{"compound": "francium thallium sulfide FrTlS4", "space_group": "P1", "method": "r2SCAN+rVV10", "heat of formation [eV atom⁻¹]": -0.5}
{"compound": "thallium silver fluoride TlAgF2", "space_group": "Amm2", "method": "r²SCAN", "heat of formation [eV atom⁻¹]": -1.5}
{"compound": "Y2NbPt9 intermetallic", "space_group": "P4/mmm", "method": "r²SCAN", "heat of formation [eV atom⁻¹]": -1.0}
{"compound": "RbPu2F7", "space_group": "Cmmm", "method": "r²SCAN", "heat of formation [eV atom⁻¹]": -3.9}
{"compound": "K2SrIn7 intermetallic", "space_group": "Cmcm", "method": "r²SCAN", "heat of formation [eV atom⁻¹]": -0.4}
{"compound": "CoNiO6Te", "space_group": "P42nm", "method": "r2SCAN+U", "heat of formation [eV atom⁻¹]": -1.1}
{"compound": "Ge2O5Sr", "space_group": "Cmce", "method": "r²SCAN", "heat of formation [eV atom⁻¹]": -2.2}
{"compound": "Ba5Au2Sn intermetallic", "space_group": "I4/mcm", "method": "r²SCAN", "heat of formation [eV atom⁻¹]": -0.7}
{"compound": "Mn3Pd6Zn intermetallic", "space_group": "P-1", "method": "r²SCAN", "heat of formation [eV atom⁻¹]": -0.5}
{"compound": "thallium manganese selenide TlMn3Se5", "space_group": "C2/m", "method": "r²SCAN", "heat of formation [eV atom⁻¹]": -0.7}
{"compound": "Sb2SiZr", "space_group": "Pm", "method": "r²SCAN", "heat of formation [eV atom⁻¹]": -0.4}
{"compound": "lutetium silver tungsten oxide LuAgW2O8", "space_group": "C2/m", "method": "r²SCAN", "heat of formation [eV atom⁻¹]": -2.4}
{"compound": "BaAuSn2 intermetallic", "space_group": "Cmcm", "method": "r²SCAN", "heat of formation [eV atom⁻¹]": -0.6}
{"compound": "barium bismuth antimonide BaBiSb", "space_group": "P3m1", "method": "r2SCAN+rVV10", "heat of formation [eV atom⁻¹]": -0.8}
{"compound": "calcium manganese cobalt germanide CaMnCoGe2", "space_group": "I-4m2", "method": "r²SCAN", "heat of formation [eV atom⁻¹]": -0.4}
{"compound": "As2O7Zn2", "space_group": "C2/c", "method": "r²SCAN", "heat of formation [eV atom⁻¹]": -1.5}